DFT results

r2SCANh run on SnSSe (Ima2), ordering with Ima2 symmetry, 57% of pairs unlike (remark: doubtful: it includes the strain energy of another functional's geometry) finished: total energy with respect to the Ima2 configuration with 71% unlike-atom pairs = -2.030 meV atom⁻¹